First-principles data

Compound, Symmetry, experimental value, Theory, Result
NbPd₃Zn₂, P4/mmm, -, DFT (r2SCAN), cell volume per atom 15 Å3/atom
Fe2NiRh9, P4/mmm, -, DFT (r2SCAN), density of states at the Fermi level 0.96 per eV per atom
Rb₂PtUO₆, Fm-3m, -, DFT (r2SCAN), "computed smallest direct band-gap energy Eg,dir 1.39 eV; computed SOC-corrected band gap 1.11 eV"
TiNbAs, Pnma, -, DFT (r2SCAN), absorptive part ε2 of the interband dielectric function averaged from 800 to 2500 nm 37
Pt2CuGa, I4/mmm, -, DFT (r2SCAN), bulk modulus B 214 GPa
TlAsTe₂, R3m, TlAsTe2 (amorphous): optical gap = 0.62 eV (300 K), hybrid DFT (HSE06), "computed smallest direct band-gap energy Eg,dir 0.84 eV; computed SOC-corrected band gap 0.15 eV; computed direct band gap with SOC 0.61 eV"
MgFeSi₂O₆, C2/c, -, r2SCAN+U, highest spin moment in any atom-centred sphere 3.46 μ_B
Sc₄IrZn₂Ga, R-3m, -, DFT (r2SCAN), R(450 nm) 42 %; R(550 nm) 47 %; R(633 nm) 49 %; R(650 nm) 50 %
Sc₃P₂Se, P-3m1, -, DFT (r2SCAN), occupation n_3d per Sc atom 1.8; occupied Sc 3d band center relative to the Fermi level -3.31 eV; occupation n_3p per P atom 4.1; occupied P 3p band center relative to the Fermi level -3.37 eV; occupation n_4p per Se atom 4.8; occupied Se 4p band center relative to the Fermi level -4.60 eV
LaYRu2Si4, Pm, -, DFT (r2SCAN), absorption cross section per unit volume of a small sphere in water from 400 to 700 nm 13 μm²/μm³; absorption cross section per unit volume of a small sphere in water from 700 to 1350 nm 7.0 μm²/μm³
Ti₆ZnAl, P4/mmm, -, DFT (r2SCAN), bulk modulus B 108 GPa
Li₃Pd, Fm-3m, -, DFT (r2SCAN), Bader partial charge averaged over Li sites 0.84 e; Bader partial charge averaged over Pd sites -2.52 e